With HISS, we obtain for NiRu in R-3m, No. 166 a calculated band gap of 0.0 eV. Calculations on Ba2GaSiZn2 in P-6m2, No. 187 with PBEsol yield a bulk modulus of 43 GPa. Calculations on BaO8Si2Sr2Zn in P-3m1, No. 164 (under biaxial strain of -2.25% in the (11-20) plane, other dimensions fixed) with r2SCAN (remark: without LO-TO splitting) yield a highest zone-center phonon of 1054 cm-1. With r2SCAN, we obtain for Bi2In2Sn in C2/m, No. 12 (+1% biaxial strain parallel to (100)) a lattice constant a of 9.073 Å, a lattice constant b of 5.995 Å, a lattice constant c of 11.67 Å, a density of 8.504 g/cm³, a mean distance to the nearest neighbour of 3.188 Å and a shortest distance from Sn to its first shell of neighbours of 3.112 Å. With BLYP, we obtain for Al2Ga2N3P in Cm, No. 8 (remark: doubtful: it includes the strain energy of another functional's geometry) a formation energy of -0.6 eV/atom. With PBEsol, we obtain for CoIrNb in P63/mmc, No. 194 (pressure: 4 GPa) a density of states within about 0.2 eV of the Fermi level of 0.758 states/eV per atom. With HSE06, we obtain for AsCa2Na3Sb2Sr in Amm2, No. 38 a highest zone-centre vibration of the computed cell of 220.5 cm⁻¹ and an energy of mixing from Na3Sr3AsSb2 and Na3Ca3AsSb2 in the P-62m structure of 1.550 meV/atom. With evGW0@r²SCAN, we obtain for CuPt-type AlInP2 (pressure: 1.5 GPa) a calculated band gap of 2.1 eV. In experiments on Al0.5In0.5P (alloy, F-43m), the smallest direct gap is 2.61 eV (film, 6e+17 carriers per cm³, p-type cladding layer in laser structure, photoreflectance). Calculations on AlO4ScZn in R3m, No. 160 with r2SCAN (remark: doubtful) yield a hole mass (harmonic mean over directions) of 1.822 m_e. Calculations on Pd2PtZn in Pmmm, No. 47 (lattice parameters set to PtPd2Al values) with PBEsol yield an electron-phonon coupling constant λ of 0.443 and an electrons' mean free path at 300 K of 6.440 nm. Calculations on CoNiSi2Zr in I-4m2, No. 119 (-2% axial strain in the [001] direction) with PBEsol yield a volume of 13 Å³/atom. Calculations on LiZnP in F-43m (at 3 GPa) with TASK yield a calculated smallest direct gap of 3.264 eV.